DFT results

Q: What does SCAN give for β-MnS (F-43m)?
A: The calculated minimum vertical gap between the valence and conduction bands is 2.15 eV.

Q: What does CAM-B3LYP give for CaI$_2$ (calcium iodide) (P$\bar{3}$m1) (after r2SCAN+rVV10 structural relaxation)?
A: The calculated minimum vertical gap between the valence and conduction bands is 7.94 eV.